Simulation summary

Q: What does r²SCAN give for Ba2NiO3F (space group P4/nmm)?
A: The electronic DOS in a window of about ±0.4 eV centered on the Fermi energy is 0.354 states/eV per atom, the spin polarization near the Fermi level is 35.74 %, the arithmetic mean of the Voigt and Reuss shear moduli is 43.08 GPa, the Young's modulus (Voigt–Reuss–Hill average) is 112.1 GPa, the C11 is 160.7 GPa and the C12 is 79.59 GPa.

Q: What does vdW-DF-C09 give for Co2Pt3Pd2 (space group C2/m) (opposite spins on successive (010) layers)?
A: The electronic DOS in a window of about ±0.4 eV centered on the Fermi energy is 1.640 states/eV per atom and the largest atomic spin magnetic moment is 1.769 μB.

Q: What does HSE give for Pb2NiO3F (space group P4/nmm)?
A: The electronic DOS in a window of about ±0.4 eV centered on the Fermi energy is 0.172 states/eV per atom, the spin polarization near the Fermi level is 43.49 % and the largest atomic spin magnetic moment is 1.203 μB.

Q: What does r²SCAN give for AgIn5 (space group I4/mcm) (at a pressure of 1 GPa) (remark: doubtful)?
A: The electronic DOS in a window of about ±0.4 eV centered on the Fermi energy is 0.345 states/eV per atom.

Task: estimate the HSE result for MnHg3Se4 (space group P-43m) (treated as non-magnetic).
Answer: electronic DOS in a window of about ±0.4 eV centered on the Fermi energy 0.251 states/eV per atom

Q: What does GGA-PBEsol give for CrRhNi2 (space group F222) (+1.2% biaxial strain in the (001) plane) (remark: doubtful: it relaxed to a cell whose proportions differ from the given one's by over 8%)?
A: The electronic DOS in a window of about ±0.4 eV centered on the Fermi energy is 1.263 states/eV per atom, the largest atomic spin magnetic moment is 1.424 μB and the average of the two in-plane principal stresses (tension taken as positive) is 3.940 GPa.

Task: estimate the HSE result for WPt2Al4 (space group R-3m).
Answer: electronic DOS in a window of about ±0.4 eV centered on the Fermi energy 0.480 states/eV per atom

Task: estimate the HSE result for Ti4Si5Ge3 (space group Cm) (using the Zr4Si5Ge3 cell parameters).
Answer: electronic DOS in a window of about ±0.4 eV centered on the Fermi energy 0.310 states/eV per atom

Q: What does LDA give for PuCo3 (space group R-3m) (+1.5% biaxial strain in (0001), no Poisson relaxation) (remark: doubtful)?
A: The electronic DOS in a window of about ±0.4 eV centered on the Fermi energy is 2.111 states/eV per atom, the spin polarization near the Fermi level is 70.30 % and the largest atomic spin magnetic moment is 4.527 μB.

Q: What does GGA-PBEsol give for Au8Ag2InGa (space group C2/m) (chemically ordered, C2/m)?
A: The electronic DOS in a window of about ±0.4 eV centered on the Fermi energy is 0.304 states/eV per atom.

Task: estimate the TASK result for TaIrGe (space group P-43m).
Answer: electronic DOS in a window of about ±0.4 eV centered on the Fermi energy 0.336 states/eV per atom

Q: What does HSE give for Hf3Nb3Ru4Ir2 (space group P4/mmm)?
A: The electronic DOS in a window of about ±0.4 eV centered on the Fermi energy is 0.714 states/eV per atom.

Q: What does GGA-PBEsol give for SrLaPd2As2 (space group Imm2)?
A: The electronic DOS in a window of about ±0.4 eV centered on the Fermi energy is 0.393 states/eV per atom.

Task: estimate the GFN1-xTB (tight binding) result for W4PdGaS8 (space group F-43m) (remark: doubtful: the average over energy may be far from the value at the Fermi level itself, and can even change the other way).
Answer: electronic DOS in a window of about ±0.4 eV centered on the Fermi energy 0.468 states/eV per atom

Q: What does r²SCAN-L give for Pd2Pt7AuAg (space group Cm) (-0.5% (010) biaxial strain)?
A: The electronic DOS in a window of about ±0.4 eV centered on the Fermi energy is 1.289 states/eV per atom.

Task: estimate the LDA result for Y8C2BiSb3 (space group Amm2).
Answer: electronic DOS in a window of about ±0.4 eV centered on the Fermi energy 0.712 states/eV per atom